Calculated properties

monoclinic HfO2 in P21/c, carbon substitutional on oxygen, charge +4, at a 3-fold site of O, C1 symmetry, local vibrational mode: the 2nd highest of 3, mainly a stretch of O-C / PBEsol at r2SCAN's lattice (remark: its lab check passed, but had no case like this) / harmonic wavenumber: 1174 cm-1
a-InGaZnO4 (cooling rate 270 K/ps), O atom (bonded to 2 In and 1 Ga; 3.61 Å from the defect) at interstitial H (charge -1; as H on metal; nearest metals Zn at 1.7 Å, In at 1.8 Å, Zn at 2.9 Å, Ga at 3.2 Å and In at 3.4 Å) / r²SCAN (remark: such values missed their lab check; a learned potential made the glass; usually not the lowest form at this charge; includes a lasting rearrangement of the glass) / quadrupole coupling C_Q of ¹⁷O: 5.38 MHz / field-gradient asymmetry η: 0.36
bare RuAl(110) surface, Cl atom (bonded to Sn) of intact adsorbed SnCl4, coverage 1.00 per nm² / RPBE ΔSCF on r2SCAN+rVV10 geometries (remark: not checked against measurements; partly dissociated, with a bond stretched by over 18%; at best metastable, as a reacted form is lower; a charge-transfer final state, so the main line may lie higher) / core-level Cl 2p3/2 binding-energy shift (relative to Cl bonded to Sn in gaseous SnCl4, after adding the adsorbate-free surface's work function): -3.55 eV
gas-phase reaction InCl2(NiPr2) → InCl2 + NiPr2 / PBE0-D3(BJ) (remark: not checked against measurements) / bond dissociation enthalpy at 298 K: 220.1 kJ/mol / reaction entropy at 298 K and 1 bar: 189 J/(mol K)
amorphous In-Ga-Zn-O (In:Ga:Zn = 3:2:1), O atom (bonded to 3 In and 1 Ga; 3.95 Å from the defect) at interstitial H (charge -1; as a hydroxyl; nearest metals Ga at 2.4 Å, Zn at 2.6 Å, In at 2.7 Å, Ga at 2.8 Å and In at 2.9 Å) / r²SCAN (remark: not checked against measurements; a learned potential made the glass; it may ionize in a larger cell; metals trap two of the electrons, and in HSE06 such forms are almost never as stable as charge +1; without the cell's charged background, about 0.2 eV higher per unit of positive charge; with the core hole its sign may differ) / initial-state O 1s binding-energy shift (relative to its element's mean in the defect-free film): 0.81 eV / initial-state O 1s binding-energy shift (relative to the same atom without the defect): 0.14 eV
adsorbate-free Ru (0001) facet, Ru atom (in C5H5Ru; bonded to 5 C, and to 3 Ru of the surface) of the adsorbed product of the step RuCp2 → Ru(C5H5)* + C5H5*, coverage 0.99 per nm² / RPBE ΔSCF on r2SCAN+rVV10 geometries (remark: not checked against measurements; the product may have lower forms; less sure for a transition metal in a compound) / core-level Ru 3d5/2 binding-energy shift (relative to Ru bonded to 10 C in gaseous RuCp2, after adding the adsorbate-free surface's work function): -1.00 eV
tetragonal GeO2, nitrogen substitutional on oxygen, in its lowest form at each charge / r²SCAN (remark: the supercell may bias an open shell's anisotropy; not checked against measurements) / lowest principal value of the elastic dipole (positive if it expands the crystal) (charge 0): 2.5 eV / middle principal value of the elastic dipole (positive if it expands the crystal) (charge 0): 3.5 eV / highest principal value of the elastic dipole (positive if it expands the crystal) (charge 0): 4.2 eV
gas-phase reaction WFCl5 → WCl5 + F / a collision-limit estimate on r2SCAN-D4//PBE0-D3(BJ) (remark: not checked against measurements; spin-orbit coupling is treated only roughly) / log10 of an upper bound on the high-pressure rate constant in s⁻¹ (200 °C): -26.7 / log10 of an upper bound on the high-pressure rate constant in s⁻¹ (300 °C): -19.0 / log10 of an upper bound on the high-pressure rate constant in s⁻¹ (400 °C): -13.6
Nb-doped SnO2 (P42/mnm, 4.17% of Sn sites substituted, 1.1×10²¹ cm⁻³), periodic array of neutral dopants, at the undoped r2SCAN lattice, no spin-orbit coupling / r²SCAN (remark: not checked against measurements; dopant states pin the Fermi level, so the carrier count is an estimate) / Fermi level above the conduction band edge: 0.627 eV
gas-phase electron-impact dissociative ionization MoF2(OH) + e⁻ → OH⁺ + MoF2 + 2e⁻ / CCSD(T)//ωB97X-D3(BJ) (remark: not checked against measurements) / thermochemical threshold energy at 0 K: 17.37 eV
amorphous Al2O3 with 7.2 OH per nm², C atom (in C2H5Zn; bonded to 2 H, C and Zn) of reacted ZnEt2 (split into C2H5Zn (on O) and C2H5 (on Al)), coverage 0.45 per nm² / PBEsol ΔSCF on r2SCAN+rVV10 geometries (remark: its lab check passed, but had no case like this; one small patch, and a learned potential made the glass; the surface is metastable, as it has a lower form; other products may be lower) / core-level C 1s binding energy (from the vacuum level of the adsorbate-free surface, calibrated to one measured line): 288.65 eV
amorphous In-Ga-Zn-O (In:Ga:Zn = 10:1:1), O atom (bonded to 3 In and 1 Ga; to 2 In and 1 Ga without the defect; 3.50 Å from the defect) at an O vacancy holding two H (charge 0; as two H on metals; the missing O was bonded to 2 In, 1 Ga and 1 Zn; nearest metals Ga at 2.2 Å, Zn at 2.2 Å, In at 2.2 Å, In at 2.3 Å and In at 3.6 Å) / LAK on r2SCAN geometries (remark: such values missed their lab check; a learned potential made the glass) / quadrupole coupling C_Q of ¹⁷O: 3.16 MHz
gas-phase protolysis Rh(C2H4)2Cp + HCOOH → Rh(C2H4)2(HCOO) + CpH / transition-state theory with Eckart tunneling on PBE0-D3(BJ)//ωB97X-D3(BJ) (remark: the same calculation in ωB97M-V missed its lab check on rates; part of the path wasn't followed, so the barrier may be higher) / log10 of the rate constant in cm³ molecule⁻¹ s⁻¹ (100 °C, high-pressure limit): -29.4 / log10 of the rate constant in cm³ molecule⁻¹ s⁻¹ (200 °C, high-pressure limit): -26.5 / log10 of the rate constant in cm³ molecule⁻¹ s⁻¹ (300 °C, high-pressure limit): -24.5 / log10 of the rate constant in cm³ molecule⁻¹ s⁻¹ (400 °C, high-pressure limit): -23.1
XeF2/r-SnO2(110) (clean), coverage 0.78 per nm², reacted: split into XeF (on O) and F (on Sn), 1 Xe-F bond opened / ωB97M-V//r2SCAN+rVV10 (remark: not checked against measurements; depends on the slab's thickness; other products may be lower) / reactive adsorption energy from the gas (negative if exothermic): -2.30 eV
wurtzite AlN with 4.17% Y on the cation sublattice, stress-free, one quasi-random Al46Y2N48 cell, single domain / LDA (remark: the same calculation in r2SCAN+rVV10 missed its lab check) / piezoelectric constant d33: 7.1 pm/V / piezoelectric constant d31: -3.0 pm/V / piezoelectric constant d15: -3.6 pm/V / piezoelectric constant d33,f of a clamped film (along c): 5.08 pm/V
W substituting for Ga, with H added, near the a-HfO2/a-InGa3Zn2O8 interface, 1.5 Å into the amorphous InGa3Zn2O8 from interface 1 / HSE06 (remark: one site in one model) / net spin moment (charge state +3): 1 μB / largest Hirshfeld spin of one atom, on W (charge state +3): 0.78 μB